Ba2CaMoO6 (space group I4/m), neutral O vacancy (6-fold site), 30-atom cell by r2SCAN (remark: doubtful: the moment doesn't fit the electron count, so bands are partly filled on this k-mesh) -> calculated widest DOS gap near the Fermi level E_F 2.045 eV, calculated energy gap between occupied and unoccupied states 0.000 eV
Ga₃InSe₃S (space group P3m1), neutral native S interstitial (Sᵢ), periodic cell with 32 atoms by revPBE+D3(BJ) -> calculated widest DOS gap near the Fermi level E_F 0.648 eV, calculated energy gap between occupied and unoccupied states 0.648 eV